{"formula": "antifluorite Be₂C", "xc": "r2SCAN", "rigidity modulus [GPa]": 243, "modulus of elasticity [GPa]": 524, "ν": 0.08, "crystallographic density D_x [g/cm^3]": 2.47, "B [GPa]": 207, "A_U": 0.15, "experiment": "Young's modulus = 350 GPa (cubic, 293 K), Poisson's ratio = 0.1, density = 2.44 g/cm³ (given as specific gravity)"}
{"formula": "Pb₂(BO₃)F", "sg": "P6₃/m", "xc": "r2SCAN", "rigidity modulus [GPa]": 19.1, "modulus of elasticity [GPa]": 48.1, "ν": 0.26, "crystallographic density D_x [g/cm^3]": 7.26, "B [GPa]": 32.5, "A_U": 0.23}
{"formula": "LaRuSn", "sg": "C2/m", "xc": "r2SCAN", "rigidity modulus [GPa]": 36.6, "modulus of elasticity [GPa]": 94.5, "ν": 0.29, "crystallographic density D_x [g/cm^3]": 8.22, "B [GPa]": 74.4, "A_U": 1.3}
{"formula": "K2Cu(C2O4)2·4H2O", "sg": "P21/c", "xc": "r²SCAN+rVV10", "rigidity modulus [GPa]": 11.4, "modulus of elasticity [GPa]": 29.9, "ν": 0.31, "crystallographic density D_x [g/cm^3]": 2.30, "B [GPa]": 23.6, "A_U": 1.3}
{"formula": "C₇H₆NNaO₃S₂", "sg": "P2₁2₁2₁", "xc": "r²SCAN+rVV10", "rigidity modulus [GPa]": 8.0, "modulus of elasticity [GPa]": 20.3, "ν": 0.27, "crystallographic density D_x [g/cm^3]": 1.77, "B [GPa]": 14.1, "A_U": 0.98}
{"formula": "Ru₂ZrIn", "sg": "Fm3̄m", "xc": "r2SCAN", "rigidity modulus [GPa]": 79.6, "modulus of elasticity [GPa]": 210, "ν": 0.32, "crystallographic density D_x [g/cm^3]": 10.1, "B [GPa]": 190, "A_U": 0.09}
{"formula": "SrMgAu2Zn2", "sg": "P-3m1", "xc": "r2SCAN", "rigidity modulus [GPa]": 26.5, "modulus of elasticity [GPa]": 70.1, "ν": 0.32, "crystallographic density D_x [g/cm^3]": 8.36, "B [GPa]": 62.5, "A_U": 0.52}
{"formula": "Zr6ZnBi", "sg": "Pm-3", "xc": "r2SCAN", "rigidity modulus [GPa]": 49.6, "modulus of elasticity [GPa]": 128, "ν": 0.29, "crystallographic density D_x [g/cm^3]": 7.76, "B [GPa]": 100, "A_U": 0.29}
{"formula": "V3Ru4Cu", "sg": "R-3m", "xc": "r2SCAN", "rigidity modulus [GPa]": 108, "modulus of elasticity [GPa]": 285, "ν": 0.32, "crystallographic density D_x [g/cm^3]": 9.81, "B [GPa]": 266, "A_U": 0.19}
{"formula": "Nb₂NiS₆", "sg": "C2/m", "xc": "r²SCAN+rVV10", "rigidity modulus [GPa]": 26.7, "modulus of elasticity [GPa]": 67.1, "ν": 0.26, "crystallographic density D_x [g/cm^3]": 4.25, "B [GPa]": 33.4, "A_U": 4.7}
{"formula": "TiIrPd", "sg": "Cmcm", "xc": "r2SCAN", "rigidity modulus [GPa]": 79.1, "modulus of elasticity [GPa]": 213, "ν": 0.35, "crystallographic density D_x [g/cm^3]": 13, "B [GPa]": 232, "A_U": 1.0}
{"formula": "ordered NiGe₀.₇₅Si₀.₂₅", "sg": "Pm", "xc": "r2SCAN", "rigidity modulus [GPa]": 74.4, "modulus of elasticity [GPa]": 193, "ν": 0.29, "crystallographic density D_x [g/cm^3]": 7.71, "B [GPa]": 155, "A_U": 1.5}
{"formula": "Ca₃Ag₂In", "sg": "Cmmm", "xc": "r2SCAN", "rigidity modulus [GPa]": 20.5, "modulus of elasticity [GPa]": 52.5, "ν": 0.28, "crystallographic density D_x [g/cm^3]": 4.78, "B [GPa]": 39.9, "A_U": 0.73}
{"formula": "LaInPO", "sg": "R3̄m", "xc": "r2SCAN", "rigidity modulus [GPa]": 45.2, "modulus of elasticity [GPa]": 115, "ν": 0.27, "crystallographic density D_x [g/cm^3]": 5.66, "B [GPa]": 81.7, "A_U": 0.19}
{"formula": "Sr₂Rh₃PtGe₄", "sg": "P4̄m2", "xc": "r2SCAN", "rigidity modulus [GPa]": 26.7, "modulus of elasticity [GPa]": 74.4, "ν": 0.39, "crystallographic density D_x [g/cm^3]": 8.52, "B [GPa]": 113, "A_U": 2.3}
{"formula": "EuZn13", "sg": "Fm-3c", "xc": "r2SCAN", "rigidity modulus [GPa]": 57.7, "modulus of elasticity [GPa]": 142, "ν": 0.23, "crystallographic density D_x [g/cm^3]": 7.62, "B [GPa]": 87.6, "A_U": 0.15}